First-principles data

Compound	Space group	System	Theory	Remark	Result
bare Cu(111)	-	reaction H2 → H* + H*, 0.88 nm² cell	r²SCAN+rVV10	-	H-H distance at the transition state (a bond that the reaction breaks) 0.91 Å; lower bound on the transition state's imaginary frequency 392 cm-1; zero-point correction to the transition-state energy (relative to the separated reactants) 0.00 eV
3.12 cat.% Y + 3.12 cat.% Sc co-doped tetragonal HfO₂ (P42/nmc) with compensating O vacancies on 1.56% of O sites	-	zero stress, one Hf₃₀YScO₆₃ special quasirandom structure (SQS)	HSE06 on r²SCAN+rVV10 geometries	the same calculation in r2SCAN+rVV10 missed its lab check; the tetragonal cell is distorted, and is tetragonal only on average	energy relative to the polar Pca21 phase 37.1 meV per formula unit
the gas-phase dissociative ionization e⁻ + SiMe3(nPr) → SiMe2(nPr)⁺ + CH3 + 2 e⁻	-	-	PBE0-D3(BJ)//ωB97X-D3(BJ)	not checked against measurements	thermochemical threshold energy at 0 K 9.82 eV
aqueous cleavage of the Si-O bond of SiF3-OSO2OH (a cluster model of SiO2 in sulfuric acid) by HF	-	3 additional explicit water molecules, 1 M etchant, associative mechanism	LC-ωPBE-D3(BJ)/SMD//B3LYP-D4	this method missed its lab check	Gibbs energy barrier at 25 °C (largest rise from the reactants or any minimum reached first) 20.5 kJ/mol; log10 of the Eyring rate per bond in s⁻¹ (25 °C, 1 mol/L of etchant) 9.2
Σ19 (532)[-111] symmetric tilt grain boundary in diamond-cubic Si	-	-	r2SCAN meta-GGA	not checked against measurements	work of separation to the crystal's plain, relaxed faces 2.44 J/m²; work of cleaving the perfect crystal on the boundary's planes 3.32 J/m²
gaseous B(NH3)	-	name: ammineboron	ωB97M-V//ωB97X-D3(BJ)	-	B 2s share of the extra electron's orbital in the fragmented anion 56 %; B 2p share of the extra electron's orbital in the fragmented anion 29 %; H 1s share of the extra electron's orbital in the fragmented anion 4 %; share of the extra electron's orbital in the fragmented anion that lies outside the free atoms' occupied shells 8 %; root-mean-square radius of the extra electron's orbital in the fragmented anion 1.5 Å
singly charged NH₂O anion in the aqueous phase	-	singlet; ligand, in any protonation state: hydroxylamine	ωB97M-V/SMD//B3LYP-D4 with no outer waters	-	intrinsic atomic orbital charge on the most negative donor atom -1 e; intrinsic atomic orbital charge on the most positive H 0.267 e
beta-carborundum	-	Se_C defect, N_defect = 1e20 cm^-3, charge state +2, free-carrier scattering omitted	PBEsol (partly with r²SCAN force constants) + T-matrix and Boltzmann transport	the same calculation in r2SCAN missed its lab check on dopants that give free carriers; the defect's scattering is probably a little low; may not be converged in the phonon mesh	lattice thermal conductivity at 200 K 270 W/(m K); lattice thermal conductivity at 400 K 151 W/(m K); lattice thermal conductivity at 600 K 108 W/(m K)
Cl substituting for Zr in an isolated β-ZrNCl monolayer	-	-	HSE06 hybrid DFT	-	most stable charge with Fermi level in mid gap -1 e; highest stable charge 2 e; lowest stable charge -1 e
cubic nickel monoaluminide	Pm3̄m, cubic	Fe_Ni defect	DFT (PBEsol)	not checked against measurements; it's magnetic in only some functionals	formation energy relative to that of Fe's most stable site (extreme Ni-rich limit, where a native defect costs no energy) 0.21 eV; formation energy relative to that of Fe's most stable site (extreme Al-rich limit, where a native defect costs no energy) 0.00 eV; formation energy relative to that of Fe's most stable site (chemical potentials midway between their two extremes) 0.00 eV
substitutional Ga on one Si site 6.1 Å below the Si-terminated CoSi₂(111) surface	-	-	rev-vdW-DF2	-	height of Ga above the clean surface's top atoms -6.08 Å; displacement of Ga from the lattice site 0.01 Å; distance from Ga to the nearest Co 2.36 Å; distance from Ga to the nearest Si 2.69 Å; Bader charge of Ga 0.42 e; largest displacement of a host atom 0.08 Å
diamond (carbon)	-	Asᵢ defect, defect charge +2, spin moment 1 μ_B, 1×10²⁰ defects per cm³, phonon-electron scattering not included	r²SCAN + T-matrix and Boltzmann transport	this method missed its lab check on dopants that give free carriers; leaves out scattering by the defect's spin or reorientation	lattice thermal conductivity at 300 K (with only the defect's force-constant change, as if it had no mass) 558 W/(m K)
amorphous Al₂O₃ with 7.2 F atoms/nm²	-	surface Al atom (bonded to F and 3 O; 1.6 Å below the adsorbate-free surface's top heavy atom) beside intact adsorbed H2S, 0.90 nm⁻² coverage	PBEsol ΔSCF on r²SCAN+rVV10 geometries	its lab check passed, but had no case like this; one small patch, and a learned potential made the glass; the surface is metastable, as it has a lower form; a bond of the surface opens	core-level Al 2p3/2 binding-energy shift (relative to the substrate's own line) -0.13 eV
the reaction Ti(NH)Cl4* → TiCl4* + NH* on N/Ti-terminated TiN(100)	-	-	harmonic transition-state theory on optB88-vdW//rev-vdW-DF2	the same calculation in rev-vdW-DF2 missed its lab check on barriers; the barrier may be too low, as DFT didn't follow the whole path	log10 of the forward rate constant in s⁻¹ (200 °C) -8.5; log10 of the forward rate constant in s⁻¹ (300 °C) -4.8; log10 of the forward rate constant in s⁻¹ (400 °C) -2.2; log10 of the backward rate constant in s⁻¹ (300 °C, per site at unit coverages) -2.5
free pair of neutral nitrogen and bromine atoms	-	lowest state found, impact parameter b = 0, vs. E_cm	scalar-relativistic ωB97M-V	not checked against measurements	distance of closest approach (at 1000 eV) 0.3987 Å; distance of closest approach (at 3000 eV) 0.2519 Å
cubic wolfram	Im3̄m, cubic	exchange of a solute Ga atom with a neighboring W vacancy, jump distance 2.74 Å, fractional displacement (0.5, 0.5, 0.5)	r²SCAN + a wind-force scattering model	this method missed its lab check; the calculated sign isn't robust; its sign is often wrong in transition metals	electron-wind coefficient K, the wind's effective charge times the resistivity (negative if pushed along the electron flow) (current along the jump) 22 μΩ cm
amorphous Ga-Zn oxide (Ga:Zn = 1:2)	-	O atom (neighbours Zn at 1.87 Å (which has 4 O), Zn at 1.89 Å (4 O), Zn at 2.01 Å (3 O), Zn at 2.16 Å (4 O); 2.58 Å from the defect) at an O vacancy holding one H (charge -1; as H on metal; the missing O was bonded to 2 Ga and 1 Zn; nearest metals Ga at 1.6 Å, Ga at 1.7 Å, Zn at 2.1 Å, Zn at 2.6 Å and Zn at 3.5 Å)	r2SCAN meta-GGA	such values missed their lab check; a learned potential made the glass; metals trap two of the electrons, and in HSE06 such forms are almost never as stable as charge +1	quadrupole coupling C_Q of ¹⁷O 2.81 MHz; field-gradient asymmetry η 0.48
pseudomorphic Ru film on Rh(100)	-	coverage of 1 monolayer	r²SCAN+rVV10	-	work function 5.14 eV; shortest distance from the first layer to substrate Rh 2.60 Å; Bader charge per atom of the first layer 0.06 e; magnitude of the top layer's Hirshfeld spin moment per atom 0.64 μB; top layer's d-band centre relative to the Fermi level -1.47 eV
cubic elemental iron	Im3̄m, cubic	Nᵢ defect, FM, most stable site, N with 6 Fe neighbors, N chemical potential from NH₃/H₂	PBEsol on rescaled RPBE geometries	the same calculation in RPBE missed its lab check on heats of solution	solution energy (without zero-point energy) 1.21 eV; solution energy (with zero-point energy from RPBE) 0.79 eV
polar orthorhombic (Pca21) Hf0.5Zr0.5O2	-	(101) film at -3% biaxial strain, one quasi-random Hf16Zr16O64 cell	r²SCAN+rVV10	-	mean Born effective charge of Hf 5.25 e; mean Born effective charge of Zr 5.33 e; mean Born effective charge of O -2.64 e
amorphous InGaZnO4 of low density (4.75 g/cm³)	-	O atom (bonded to 1 In, 2 Ga and 1 Zn; to 1 In and 2 Ga without the defect; 2.83 Å from the defect) at interstitial H (charge -1; as H on metal; nearest metals Ga at 1.6 Å, In at 2.9 Å, Zn at 2.9 Å, In at 3.1 Å and Zn at 3.1 Å)	HSE06 on r²SCAN geometries	such values missed their lab check; a learned potential made the glass; the structure isn't a minimum in HSE06; usually not the lowest form at this charge; includes a lasting rearrangement of the glass	quadrupole coupling C_Q of ¹⁷O 3.61 MHz
gas-phase reaction MoO2Br2 + HOSiH2OSiH2OH → MoO2(OSiH2OSiH2OH)Br + HBr	-	second reactant: a molecular model of a pair of neighbouring silanols; surface modeled: silica	ωB97M-V//ωB97X-D3(BJ)	not checked against measurements; a proton relay through the neighboring OH wasn't searched, and can be far lower; another of the model's groups binds in the highest saddle, which may lie too low	activation enthalpy at 298 K (from separated reactants, singlet path) -1.2 kJ/mol
cubic gallium monoarsenide	F4̄3m, cubic	slip by 1/2[11̄0] on the (111) plane, shuffle-set slip, ε_zz = +3% (z along the slip-plane normal), with the work term for the corresponding constant stress	PBEsol on r²SCAN geometries	not checked against measurements	unstable stacking fault energy (relaxed only along the normal) 1124 mJ/m²
orthorhombic Hf0.5Zr0.5O2(100) on amorphous SiO2	-	Zr atom (bonded to 7 O at 2.03 to 2.50 Å; 3.0 Å from the defect's centre; 3.6 Å into the orthorhombic Hf0.5Zr0.5O2 from the interface) at interstitial H (charge +1; 4.0 Å into the orthorhombic Hf0.5Zr0.5O2 from the interface) in a stack	HSE06 ΔSCF	atoms' shifts narrowly missed their lab check; one small model of the interface; the alloy is an ordered stand-in	core-level Zr 3d binding-energy shift (relative to the same atom without the defect) 0.20 eV
cubic calcium difluoride	-	Vac_Ca-Hᵢ complex, most favourable atomic arrangement for each defect charge	DD-r²SCAN	not checked against measurements	relaxation volume (charge -1, Fermi level at the valence band top) 9.3 Å³; relaxation volume (charge -1, Fermi level at the conduction band bottom) -2.0 Å³; slope of the formation energy with tensile biaxial strain in the (001) plane (charge -1, Fermi level at the valence band top, minimum over orientations) -110 meV/%; slope of the formation energy with tensile biaxial strain in the (001) plane (charge -1, Fermi level at the valence band top, maximum over orientations) -63 meV/%; slope of the formation energy with tensile strain under uniaxial stress along [110] (charge -1, Fermi level at the valence band top, minimum over orientations) -33 meV/%; slope of the formation energy with tensile strain under uniaxial stress along [110] (charge -1, Fermi level at the valence band top, maximum over orientations) -13 meV/%
free pair of neutral beryllium and lutetium atoms	-	lowest-lying state found, unrestricted orbitals	scalar-relativistic r²SCAN	-	net number of unpaired spins (0.45 Å apart) 1; net number of unpaired spins (0.5 Å apart) 1; net number of unpaired spins (0.6 Å apart) 1; net number of unpaired spins (0.7 Å apart) 1; net number of unpaired spins (0.8 Å apart) 1; net number of unpaired spins (0.9 Å apart) 1
gas-phase dissociative electron attachment e⁻ + PCl2(SMe) → PCl(SMe)⁻ + Cl	-	-	B2GP-PLYP-D3(BJ)//ωB97X-D3(BJ)	not checked against measurements	thermochemical threshold energy at 0 K 1.51 eV
a free-standing (11-20) film of 5 cation layers cut from wurtzite (P63mc) AlN	-	bare	HSE06 on r²SCAN+rVV10 geometries	this method missed its lab check; the k-mesh can miss a band edge	ionisation energy (from the bulk band edge, mean of both faces) 6.81 eV
gaseous CF2=CFCH=CH2	-	name: 1,1,2-trifluoro-1,3-butadiene	ωB97M-V//ωB97X-D3(BJ)	-	C 2p share of the orbital emptied by vertical ionization 80 %; F 2p share of the orbital emptied by vertical ionization 16 %; root-mean-square radius of the orbital emptied by vertical ionization 1.9 Å
bond scission in a free RuCl(CO)₄ molecule to form RuCl(CO)₃ and CO	-	-	r²SCAN-D4//ωB97X-D3(BJ)	not checked against measurements	bond dissociation energy at 0 K 1.28 eV
free pair of neutral magnesium and bismuth atoms	-	lowest state found, impact parameter b = 0, vs. E_cm	scalar-relativistic PBE0	not checked against measurements	distance of closest approach (at 300 eV) 0.818 Å; distance of closest approach (at 1000 eV) 0.570 Å; distance of closest approach (at 3000 eV) 0.394 Å
OSG (SiCOH) with two methyl groups per three Si atoms (modeled as Si₂₇C₁₈O₄₅H₅₄)	-	reaction Si-CH3 + H2O → Si-OH + CH4 of one molecule with one Si-CH3 bond, attack on Si bonded to 3 O and 1 C, cleaving one 1.83 Å bond to C that carries 3 H and 1 Si, at 110°, 111° and 113° to that bond, site chosen for low TS energy	r²SCAN+rVV10	this method missed its lab check on reaction energies; the glass is a bond-switching model	free energy of reaction (each gas at 1 bar, with the by-product removed to the gas, 25 °C) -1.27 eV; free energy of reaction (each gas at 1 bar, with the by-product removed to the gas, 400 °C) -1.19 eV; free energy of reaction (each gas at 1 bar, with the by-product removed to the gas, 900 °C) -1.08 eV